Calculated properties

Within DFT-r2SCAN, the (110) surface of Sc4PdGa3 (P4/mmm) (7.0 Å film) is found to have a work function Φ of 3.9 eV.

Within PET-MAD-S 1.6 (machine-learned potential), Zr3TiSe4 (Fdd2) (remark: doubtful: the cells may differ in a second way, such as a distortion that only some of them made, so their differences needn't come from the stated change) is found to have a mixing enthalpy with respect to Pnma TiSe and Pnma ZrSe of 33.13 meV/atom.

Within DFT (LDA), MnHf<sub>2</sub>O<sub>3</sub> (P-62c) (remark: doubtful: it includes the strain energy of another functional's geometry) is found to have a mixing enthalpy with respect to P-62m HfO and P-62m MnO of -71.64 meV/atom.

Se substituting for Bi in CsNaTlBi (R3m) (1 in 8) was studied in DFT-HSE06, where its computed largest spacing between adjacent energy levels near the Fermi level equals 0.330 eV, its computed energy separation between the highest filled and lowest empty states equals 0.330 eV, its total spin moment per cell equals 1 μB and its maximum spin magnetic moment on a single atom equals 0.116 μB.